crystal & symmetry & method & ΔE$_{mix}$ vs. I4/mmm CsRb$_3$I$_2$Br$_2$ and I4/mmm CsK$_3$I$_2$Br$_2$ [meV per atom] \\
\hline
CsK$_2$RbI$_2$Br$_2$ & I$\bar{4}$m2 & PBEsol+D3(BJ) & -2.129 \\